First-principles data

## AlGaSeS in No. 156, under biaxial strain of -3% in the (0001) plane
rev-vdW-DF2 results
theoretical Eg^dir: 2.229 eV